Calculated properties

- AuI2In (No. 12), -0.5% uniaxial strain parallel to [100]: MACE-MPA-0 (machine-learned potential) volume 42.1 Å³/atom
- ordered Mg0.5Cd0.5S0.5Te0.5 (No. 156): GGA-PBEsol volume 28.5 Å³/atom
- BCoLuN (No. 129): r²SCAN volume 10.6 Å³/atom
- B2La2NiPdRh4 (No. 139): vdW-DF3-opt2 volume 15.3 Å³/atom
- MnCu4In (F-43m): HSE volume 14.4 Å³/atom
- ordered In0.8Al0.2N (No. 119): PET-MAD-S 1.6 (machine-learned potential) volume 14.4 Å³/atom
- MoPt5 (No. 10): GGA-PBEsol volume 15.0 Å³/atom
- La2PdSi (No. 38): r²SCAN volume 26.3 Å³/atom
- BrCu2I5Te (No. 1): r2SCAN+rVV10 volume 33.8 Å³/atom
- ordered InAs0.8Sb0.2 (No. 82): HSE volume 29.7 Å³/atom
- BrI2Li3 (No. 139): PET-MAD-S 1.6 (machine-learned potential) volume 25.0 Å³/atom
- NbO10P2Sb (No. 99), (001)-plane biaxial strain: -0.8%: PET-MAD-S 1.6 (machine-learned potential) volume 11.5 Å³/atom
- HfZr2TiO8 (P-42m), -1% biaxial strain in the (100) plane: PET-OMat-S (machine-learned potential) volume 10.9 Å³/atom
- BInP2 (No. 160), +1.2% uniaxial strain parallel to [1-100]: GGA-PBEsol volume 18.0 Å³/atom
- TaNbPt3 (Cmcm): r2SCAN-L volume 16.3 Å³/atom
- ordered Sn0.125Si0.875 (No. 8): HSE volume 21.7 Å³/atom